{"compound": "h-BN", "space_group": "No. 194", "system": "nitrogen on the boron site, at the measured lattice, charge -1, spin 1/2, about Cs symmetry, nucleus: N with 1 N at 1.42 Å and 2 B at 1.43 to 1.47 Å, 1.42 Å from the atom with the most spin, mean of 2 alike", "method": "r²SCAN on HSE06 geometries", "remark": "a lower, rearranged state exists", "quadrupole coupling eQVzz/h of ¹⁴N [MHz]": 3.70, "net spin on the atom (in its Voronoi cell) [electrons]": 0.015}
{"compound": "O interstitial in amorphous In-Ga-O (In:Ga = 1:2)", "system": "mean over 5 sites with 1 In + 2 Ga around the defect's anion, Fermi level at the conduction band minimum, against ½O2", "method": "HSE06 hybrid DFT", "remark": "a learned potential made the glass; not checked against measurements, and a related check on crystals missed", "formation energy (charge -2) [eV]": -1.50}
{"compound": "O vacancy with added H near the amorphous ZrO2/amorphous Al2O3 interface", "system": "0.1 Å deep in a-Al2O3, measured from interface 1", "method": "r2SCAN meta-GGA", "remark": "one site in one model; includes a wider rearrangement of the stack; not checked against measurements", "binding energy (positive if bound) relative to interstitial H 4.7 Å into the amorphous Al2O3 (Fermi level at the CBM of amorphous ZrO2) [eV]": 0.27}
{"compound": "InGaZnO4", "space_group": "No. 10", "system": "complex of hafnium on the indium site and lithium on the zinc site, Ga and Zn ordered in rows, charge +1, spin 1/2, on the In site with 6 O at a mean 2.19 Å, about C1 symmetry, nucleus: Hf with 7 O at 2.05 to 2.36 Å, part of the defect, 4.34 Å from the atom with the most spin", "method": "PBEsol on HSE06 geometries", "net spin on the atom (in its Voronoi cell) [electrons]": -0.001}
{"compound": "TiB2", "space_group": "No. 191", "system": "cleavage along the (0001) plane, AlB2 structure, interlayer spacing of 1.61 Å at the cleavage plane before separation, one face Ti-terminated and the other B-terminated", "method": "r²SCAN+rVV10 on r²SCAN geometries", "remark": "not checked against measurements; r2SCAN probably overstates the clean faces' magnetism", "relaxed work of separation (both faces together, in the 1×1 cell) [J/m²]": 9.12, "rigid work of separation (both faces together, unrelaxed) [J/m²]": 9.32, "peak traction (in rigid separation, estimated at r2SCAN's peak opening) [GPa]": 54.9}
{"compound": "SiH2I2 adsorbed on Si-terminated PtSi(011) (axes b < a < c) precovered with 6.3 I per nm²", "system": "1.58 nm² cell", "method": "rev-vdW-DF2", "remark": "the surface itself rearranges", "net Bader charge on the adsorbate [e]": 0.00, "work function change on adsorption [eV]": 0.12, "highest harmonic wavenumber of the adsorbate [cm-1]": 2213}
{"compound": "wurtzite AlN", "system": "complex of yttrium on the aluminum site and yttrium on the aluminum site, charge -1, spin 1/2, about Cs symmetry, nucleus: Y with 5 N at 2.15 to 3.03 Å, part of the defect and with the most spin, mean of 2 alike", "method": "r²SCAN on HSE06 geometries", "net spin on the atom (in its Voronoi cell) [electrons]": 0.230}
{"compound": "a single Fe adatom on Cu(110)", "method": "transition-state theory on r²SCAN+rVV10", "remark": "this method missed its lab check on barriers; the adatom is metastable, as it's lower once it enters or rearranges the surface", "rate per path of hopping in the easiest direction (25 °C) [s⁻¹]": 490000, "rate per path of hopping in the easiest direction (100 °C) [s⁻¹]": 1.1e+07, "rate per path of hopping in the easiest direction (250 °C) [s⁻¹]": 4.1e+08, "rate per path of hopping in the easiest direction (400 °C) [s⁻¹]": 3e+09}